Simulation summary

free-standing 2H-phase MoTe₂ monolayer with one Te atom replaced by CO / r²SCAN+rVV10 (remark: such values missed their lab check) / trap level Et − Ev (-1/-2): 1.52 eV / trap depth Ec − Et (-1/-2): -0.35 eV / ε(-1/-2) vs. vacuum: -3.55 eV
wurtzite AlN [P63mc], Sn on Al's site, net spin 1 μB at charge 0 and 0 μB at charge -1 / HSE06 (remark: one charge is never the lowest (negative U)) / trap level Et − Ev (0/-1): 4.33 eV / trap depth Ec − Et (0/-1): 1.26 eV
S on Hf's site in free-standing monolayer 1T-HfS2 / dielectric-dependent range-separated hybrid r²SCAN (remark: no stable state was found at the charge between them; such values missed their lab check) / trap level Et − Ev (+2/0): 0.30 eV / trap depth Ec − Et (+2/0): 2.75 eV / ε(+2/0) vs. vacuum: -7.19 eV
monoclinic hafnia, La_Hf-Vac_O complex, O site with Hf coordination number 3 and average bond distance 2.08 Å, supercell moment 1 μB for charge 0, 0 μB for charge -1 / HSE06 / trap level Et − Ev (0/-1): 4.60 eV / trap depth Ec − Et (0/-1): 1.12 eV
single interstitial La atom in a-Al₂SiO₅, averaged over cells with only the lowest-energy site of each counted / HSE06 on r²SCAN geometries (remark: not checked against measurements; a learned potential made the glass; a charge between them is left out, as it didn't stay on the guest) / trap level Et − Ev (+3/+1): 4.08 eV
cubic boron arsenide, point defect Naᵢ / r²SCAN with HSE06 band edges + a hydrogenic model with r²SCAN's band mass (remark: a lower state may be missing) / trap level Et − Ev (+1/0): 1.78 eV / trap depth Ec − Et (+1/0): 0.05 eV
sinoite (disilicon dinitride oxide), point defect F_N / HSE06 (remark: the host's gap may be too narrow) / trap level Et − Ev (+2/0): 2.65 eV / trap depth Ec − Et (+2/0): 3.95 eV
one N atom replacing one O atom in a-InGaZnO₄, first shell of the O site before the defect is introduced: Ga at 1.84 Å, Zn at 1.96 Å, In at 2.19 Å / r2SCAN (remark: a learned potential made the glass; not checked against measurements, and a related check on crystals missed; one site in one model; includes a lasting rearrangement of the glass) / trap level Et − Ev (+1/-1): 0.84 eV
corundum (aluminum oxide), point defect Cd_Al, net spin moment: 1 μB for charge 0, 0 μB for charge -1 / HISS (remark: this method missed its lab check) / trap level Et − Ev (0/-1): 1.59 eV / trap depth Ec − Et (0/-1): 7.86 eV
CuAu-ordered GaAlAs2 [P-4m2], Ag on Al's site, an ordered alloy / DD-RSH-CAM (remark: may be too deep; less sure for a partly filled d or f shell) / trap level Et − Ev (0/-1): 0.56 eV / trap depth Ec − Et (0/-1): 1.47 eV / trap level Et − Ev (-1/-2): 0.89 eV / trap depth Ec − Et (-1/-2): 1.14 eV
zirconium dioxide [Pca2₁], point defect Mgᵢ / r²SCAN with HSE06 band edges + a polaron self-interaction correction (remark: the carriers may be the host's own; a lower state may be missing; a charge may not be stable; the host's gap may be too narrow; the carriers probably lie mostly on the host's atoms) / trap level Et − Ev (+2/+1): 4.56 eV / trap depth Ec − Et (+2/+1): 0.94 eV / trap level Et − Ev (+1/0): 4.72 eV / trap depth Ec − Et (+1/0): 0.78 eV
free-standing 2H-phase MoS₂ monolayer with one S atom replaced by NO / HSE06 (remark: the same atoms are lower as another defect; such values missed their lab check) / trap level Et − Ev (+1/0): -0.03 eV / trap depth Ec − Et (+1/0): 2.25 eV / ε(+1/0) vs. vacuum: -6.41 eV / trap level Et − Ev (0/-1): 1.24 eV / trap depth Ec − Et (0/-1): 0.98 eV / ε(0/-1) vs. vacuum: -5.13 eV
2H-molybdenum diselenide, point defect Na_Mo / HSE06 (remark: a less sure level) / trap level Et − Ev (0/-1): 0.33 eV / trap depth Ec − Et (0/-1): 1.08 eV / trap level Et − Ev (-1/-2): 0.91 eV / trap depth Ec − Et (-1/-2): 0.50 eV
alpha-quartz SiO2 [P3221], As on Si's site next to a vacancy of O, net spin 0 μB at charge +1 and 1 μB at charge 0, in a metastable form at charge +1 / DD-r²SCAN / trap level Et − Ev (+1/0): 6.24 eV / trap depth Ec − Et (+1/0): 4.34 eV
Al adatom defect on a suspended 1T-HfSe₂ monolayer / dielectric-dependent range-separated hybrid r²SCAN (remark: such values missed their lab check) / trap level Et − Ev (+2/+1): 0.55 eV / trap depth Ec − Et (+2/+1): 1.50 eV / ε(+2/+1) vs. vacuum: -5.94 eV
cubic perovskite STO, point defect Moᵢ / r²SCAN with HSE06 band edges (remark: a lower state may be missing; less sure for a partly filled d or f shell; the host's gap is unsure) / trap level Et − Ev (+5/+4): 2.24 eV / trap depth Ec − Et (+5/+4): 1.09 eV / trap level Et − Ev (+4/+2): 2.52 eV / trap depth Ec − Et (+4/+2): 0.81 eV / trap level Et − Ev (+2/+1): 2.69 eV / trap depth Ec − Et (+2/+1): 0.64 eV
α-gallium(III) oxide [R3̄c], point defect Kᵢ / r²SCAN with HSE06 band edges + a hydrogenic model with r²SCAN's band mass (remark: a lower state may be missing; the host's gap may be too narrow) / trap level Et − Ev (+1/0): 4.62 eV / trap depth Ec − Et (+1/0): 0.02 eV
zinc-blende gallium arsenide [F4̄3m], point defect C_As / r²SCAN with HSE06 band edges + a hydrogenic model with r²SCAN's band mass (remark: spin-orbit coupling matters here, and is left out; this method missed its lab check) / trap level Et − Ev (0/-1): 0.03 eV / trap depth Ec − Et (0/-1): 1.33 eV; vs experimental value: GaAs (F-43m): defect level above the valence band 27 meV (for C, acceptor, on As site); GaAs (cubic, F-43m): defect level above the valence band 26 meV (for C, 298 K, acceptor)
wurtzite gallium nitride [P6₃mc], point defect Sb_Ga, net spin moment: 0 μB for charge +2, 1 μB for charge +1 / HISS (remark: this method missed its lab check) / trap level Et − Ev (+2/+1): 3.18 eV / trap depth Ec − Et (+2/+1): 0.88 eV
B-niobium(V) oxide [C2/c], point defect C_O, 8f position, CN = 2 (Nb), average neighbour distance 1.94 Å / HSE06 (remark: a charge may not be stable; the host's gap is unsure) / trap level Et − Ev (+4/+1): 3.31 eV / trap depth Ec − Et (+4/+1): 0.87 eV
Sn on B's site beside Cl on N's site in free-standing monolayer h-BN / r²SCAN+rVV10 with spin–orbit coupling (remark: such values missed their lab check) / trap level Et − Ev (+1/0): 0.69 eV / ε(+1/0) vs. vacuum: -5.35 eV / trap level Et − Ev (0/-1): 3.06 eV / ε(0/-1) vs. vacuum: -2.98 eV
Ti on an outer site of S in free-standing monolayer TiS3 / r²SCAN+rVV10 with spin–orbit coupling (remark: depends on the cell's size; such values missed their lab check) / trap level Et − Ev (0/-1): 0.68 eV / trap depth Ec − Et (0/-1): -0.16 eV / ε(0/-1) vs. vacuum: -4.90 eV
zinc-blende SiGe, point defect Pd_Si, ordered-alloy cell, N↑ − N↓ equivalent to 1 μB with defect charge +1 and 0 μB with defect charge 0 / r2SCAN (remark: the same atoms are lower as another defect; the spin is unsure; this method missed its lab check) / trap level Et − Ev (+1/0): 0.15 eV / trap depth Ec − Et (+1/0): 0.63 eV
diamond-cubic germanium [Fd3̄m], Bi_Ge-Vac_Ge complex, net spin moment: 1 μB for charge -2, 0 μB for charge -3 / DD-r²SCAN (remark: depends on the cell's size) / trap level Et − Ev (-2/-3): 0.56 eV / trap depth Ec − Et (-2/-3): 0.15 eV